Computed values

vacancy-compensated Sc-doped Pca2₁ HfO2, Sc on 12.5% of cation sites and vacancies on 3.12% of O sites, (111) film at 0% biaxial strain, one quasi-random Hf28Sc4O62 cell, single domain, axis 1 the long one and 3 along the polarization as counted from fluorite by DFT (r2SCAN) (remark: not checked against measurements) -> piezoelectric constant e33 -0.78 C/m², piezoelectric constant e31 -1.09 C/m², piezoelectric constant e32 -0.98 C/m², piezoelectric constant e15 -0.10 C/m², piezoelectric constant e24 0.59 C/m²
wurtzite GaN doped with 33.3% Sc on the cation sites, (0001) film at -1% biaxial strain, one quasi-random Ga32Sc16N48 cell, single domain by r2SCAN+rVV10 (remark: not checked against measurements) -> piezoelectric constant e33 1.41 C/m², piezoelectric constant e31 -0.60 C/m², piezoelectric constant e15 -0.32 C/m², piezoelectric constant e31,f of a clamped film -1.30 C/m²
strontium- and silicon-codoped wurtzite GaN, with 8.33% and 8.33% of cation sites occupied, respectively, stress-free, one quasi-random Ga40Sr4Si4N48 cell, single domain by DFT (r2SCAN) (remark: not checked against measurements) -> piezoelectric constant e33 0.88 C/m², piezoelectric constant e31 -0.29 C/m², piezoelectric constant e15 -0.32 C/m², piezoelectric constant e31,f of a clamped film -0.57 C/m²
vacancy-compensated Sr-doped Pca2₁ Hf0.5Zr0.5O2, Sr on 3.12% of cation sites and vacancies on 1.56% of O sites, (001) film at +2% biaxial strain, one quasi-random Zr16Hf15SrO63 cell, single domain, axis 1 the long one and 3 along the polarization as counted from fluorite by DFT (r2SCAN) (remark: not checked against measurements) -> piezoelectric constant e33 -2.11 C/m², piezoelectric constant e31 -3.52 C/m², piezoelectric constant e32 -2.22 C/m², piezoelectric constant e15 -0.69 C/m², piezoelectric constant e24 0.34 C/m²
lithium- and phosphorus-codoped wurtzite GaN, with 8.33% and 8.33% of cation sites occupied, respectively, stress-free, one quasi-random Ga40Li4P4N48 cell, single domain by DFT (LDA) (remark: not checked against measurements; functionals disagree widely) -> piezoelectric constant e33 0.53 C/m²
ZrO2 (Pca2₁) doped with Ti at 6.25% of the cation sublattice, stress-free, one quasi-random Zr30Ti2O64 cell, single domain, axis 1 the long one and 3 along the polarization as counted from fluorite by DFT (r2SCAN) (remark: not checked against measurements) -> piezoelectric constant e33 -1.96 C/m², piezoelectric constant e31 -3.15 C/m², piezoelectric constant e32 -2.52 C/m², piezoelectric constant e15 -0.53 C/m², piezoelectric constant e24 0.66 C/m²
wz-GaN alloyed with As at an anion fraction of 2.08%, stress-free, Ga48N47As cell, single domain by r2SCAN+rVV10 (remark: not checked against measurements) -> piezoelectric constant e33 0.75 C/m², piezoelectric constant e31 -0.41 C/m², piezoelectric constant e15 -0.29 C/m², piezoelectric constant e31,f of a clamped film -0.60 C/m²
vacancy-compensated Ca-doped Pca2₁ ZrO2, Ca on 3.12% of cation sites and vacancies on 1.56% of O sites, (111) film at +1% biaxial strain, one quasi-random Zr31CaO63 cell, single domain, axis 1 the long one and 3 along the polarization as counted from fluorite by DFT (LDA) (remark: not checked against measurements) -> piezoelectric constant e33 -1.42 C/m², piezoelectric constant e31 -0.91 C/m², piezoelectric constant e32 -1.65 C/m², piezoelectric constant e15 -0.14 C/m², piezoelectric constant e24 0.79 C/m²